Calculated properties

Ba3Sr2CaTe6 (C2/m, No. 12), calculated at 300 K / r2SCAN+rVV10 / frequency at which the normalised accumulated lattice thermal conductivity for 100 nm crystallites reaches 50%: 52 1/cm / frequency at which the normalised accumulated lattice thermal conductivity for 100 nm crystallites reaches 90%: 90 1/cm
MgGaAlTe2Se2 (C2, No. 5), calculated at 300 K / r2SCAN+rVV10 / frequency at which the normalised accumulated lattice thermal conductivity for 100 nm crystallites reaches 50%: 45 1/cm / frequency at which the normalised accumulated lattice thermal conductivity for 100 nm crystallites reaches 90%: 92 1/cm
CaV2O(PO4)2 (Pnma, No. 62), calculated at 600 K / r2SCAN+U / frequency at which the normalised accumulated lattice thermal conductivity for 100 nm crystallites reaches 50%: 105 1/cm / frequency at which the normalised accumulated lattice thermal conductivity for 100 nm crystallites reaches 90%: 387 1/cm
double perovskite Ba2LuRuO6, calculated at 600 K / DFT-r2SCAN / frequency at which the normalised accumulated lattice thermal conductivity for 100 nm crystallites reaches 50%: 97 1/cm / frequency at which the normalised accumulated lattice thermal conductivity for 100 nm crystallites reaches 90%: 221 1/cm